formula & space group & system & method & remark & result \\
\hline
carbon ditelluride (CTe2) & #72 & - & HSE06+D3(BJ) & without LO-TO splitting & top optical phonon 1048 cm⁻¹ \\
Hf-Ti-Nb-Cu compound HfTiNbCu & #99 & - & mBEEF & - & density of states within about 0.2 eV of the Fermi level 1.087 states/eV per atom; mean Fermi velocity 3.440 10⁵ m/s \\
potassium hydrosulfide (KHS) & #11 & (001) plane strained biaxially by -2.4% & DFT-r2SCAN & without LO-TO splitting & top optical phonon 2652 cm⁻¹ \\
ordered CdS0.25Te0.75 & #121 & - & DFT-PBEsol & - & elastic constant C33 56.84 GPa; elastic constant C44 20.84 GPa; highest zone-centre vibration of the computed cell 254.3 cm⁻¹; Poisson's ratio (Hill average) 0.353; longitudinal speed of sound in a polycrystal 3.383 km/s; transverse speed of sound in a polycrystal 1.611 km/s \\